Calculated properties

Within DFT (r2SCAN), Al1 In2 Y6 (P6̄2m, #189) is found to have a spontaneous magnetization of 0.21 T and a P(E_F) of 43 %.

Within DFT (r2SCAN), Cu1 Eu1 P1 (P6₃/mmc, #194) is found to have a spontaneous magnetization of 1.40 T and a P(E_F) of 96 %.

Within r2SCAN+rVV10, I6 In1 U1 (C2/m, #12) is found to have a spontaneous magnetization of 0.10 T and a P(E_F) of 80 %.

Cr1 Ir12 Mn3 (P4/mmm, #123) was studied in DFT (r2SCAN), where its spontaneous magnetization equals 0.20 T and its P(E_F) equals 21 %.

Within DFT (r2SCAN), Gd6 Ru1 S14 Si2 (P3, #143) is found to have a spontaneous magnetization of 0.34 T.

Within r2SCAN+U, Cs3UI6 (P42/m) is found to have a spontaneous magnetization of 0.069 T.

Within DFT (r2SCAN), Ba2AlGe (Amm2) is found to have a spontaneous magnetization of 0.063 T and a P(E_F) of -11 %.

Within DFT (r2SCAN), Ce3 Cu1 S7 Si1 (P6₃, #173) is found to have a spontaneous magnetization of 0.13 T.

K3CeU2S6 (C2/m) was studied in r2SCAN+rVV10, where its spontaneous magnetization equals 0.25 T.

K4 La1 O12 Pu3 (I4/mmm, #139) was studied in DFT (r2SCAN), where its spontaneous magnetization equals 0.18 T.

Within DFT (r2SCAN), Co1 H8 Li2 Pa1 (P2/m, #10) is found to have a spontaneous magnetization of 0.24 T and a P(E_F) of 80 %.

Within r2SCAN+U, Gd2 O7 V2 (P1̄, #2) is found to have a spontaneous magnetization of 0.73 T.